First-principles data

According to MS2, Mn2Al2PbSi [P4mm] has a magnetization M of 0.56 μB/atom.